{"formula": "KLiSO4", "sg": "P63", "xc": "HSE06", "calculated E_gap [eV]": 7.19}
{"formula": "GeAs2Te4", "sg": "No. 166", "xc": "vdW-DF3-opt2", "total magnetic moment per atom [μB per atom]": 0.00}
{"formula": "CoFeRe2B2", "sg": "No. 26", "xc": "r²SCAN", "shear elastic modulus [GPa]": 125, "elastic modulus (E) [GPa]": 330}
{"formula": "GdCuGa", "sg": "Pnma", "xc": "r²SCAN", "largest local moment [μ_B]": 7.13, "spontaneous magnetization [T]": 1.51, "absolute DOS spin polarization at EF [%]": 27, "E(lowest non-FM order) − E(FM) [meV per magnetic atom]": 7}
{"formula": "LuK3I6", "sg": "No. 5", "xc": "HSE06", "calculated E_gap [eV]": 4.66}
{"formula": "OsFeCl8", "sg": "No. 13", "xc": "r2SCAN+U+rVV10", "V/N [Å³ per atom]": 24.1}
{"formula": "Ag11MnO2", "sg": "No. 12", "xc": "r²SCAN", "V/N [Å³ per atom]": 15.8}
{"formula": "CrMnBi2O6", "sg": "No. 1", "xc": "r2SCAN+U", "largest local moment [μ_B]": 3.36, "spontaneous magnetization [T]": 0.66, "E(lowest non-FM order) − E(FM) [meV per magnetic atom]": 1}
{"formula": "Mo2CuLuO8", "sg": "No. 2", "xc": "r²SCAN", "total magnetic moment per atom [μB per atom]": 0.00}
{"formula": "Mg3SiTe", "sg": "P4/nmm", "xc": "r2SCAN+rVV10", "D_calc [g/cm3]": 2.98, "energy relative to the most stable decomposition products [meV/atom]": 50, "cohesive energy [eV/atom]": 3.04}
{"formula": "Bi3AuAg2Ba3", "sg": "No. 194", "xc": "r²SCAN", "total magnetic moment per atom [μB per atom]": 0.00}
{"formula": "Pd3Gd7", "sg": "No. 186", "xc": "r²SCAN", "largest local moment [μ_B]": 7.32, "spontaneous magnetization [T]": 2.32, "absolute DOS spin polarization at EF [%]": 20, "E(lowest non-FM order) − E(FM) [meV per magnetic atom]": 14}
{"formula": "ScTiCu2", "sg": "P4/mmm", "xc": "PBE", "K0 [GPa]": 106}
{"formula": "Rh6TiMgB", "sg": "No. 216", "xc": "r²SCAN", "V/N [Å³ per atom]": 13.5}
{"formula": "FeMnO4", "sg": "No. 149", "xc": "r²SCAN", "V/N [Å³ per atom]": 9.1}
{"formula": "Ta2HfGe", "sg": "No. 141", "xc": "PBE", "formation energy per atom [eV/atom]": -0.38}